Calculated properties

Co₂AlRu₃Cu₂ [I4mm] | PET-OMat-S (machine-learned potential) | mean atomic volume: 12.6 Å3/atom
Hf₂Ti₂O [P4/mmm], +1% uniaxial strain parallel to [110] | PET-OMAD-S (machine-learned potential) | mean atomic volume: 15.7 Å3/atom
MgZn₆In [P6̄m2] | DFT (LDA) | mean atomic volume: 15.7 Å3/atom
Ga4BAs5 [R3m], -1% uniaxial strain along [11-20] | MACE-MPA-0 (machine-learned potential) | mean atomic volume: 21.7 Å3/atom